amorphous InGaZnO4 of low density (5.24 g/cm³), In atom (with a share of the trapped electrons; neighbours O at 2.03, 2.14, 2.29 and 2.37 Å; nearest metal In at 2.76 Å; 2.09 Å from the defect) at an O vacancy (charge 0; the missing O was bonded to 2 In and 2 Zn; nearest metals In at 2.1 Å, In at 2.1 Å, Zn at 2.5 Å, Zn at 2.6 Å and Ga at 3.7 Å); r²SCAN (remark: a learned potential made the glass; includes a lasting rearrangement of the glass); gain ΔNs in sphere-integrated s-state occupation, referenced to the same atom in the defect-free system: 0.09